Simulation summary

crystal	system	functional	remark	Ru–N distance between the reacting atoms in the transition state [Å]	Ru–C distance between the reacting atoms in the transition state [Å]
a-Si₃N₄ slab terminated by NH₂ (4.3 nm⁻²) and NH (4.3 nm⁻²)	reaction Ru(tmm)(CO)3 → Ru(tmm)(CO)2* + CO (Ru(tmm)(CO)3 = tricarbonyl(trimethylenemethane)ruthenium) at a full inhibitor layer of 1,2-ethanedithiol (bound by ethanedithiol + NH2* → C2H5S2* + NH3; 3.4 per nm²), less one molecule per cell,, 1.16 nm² cell	r2SCAN+rVV10	an unconfirmed saddle; one patch of a glass that a learned potential made; the reference layer relaxed to a lower form; the slab has a lower form	2.97	2.76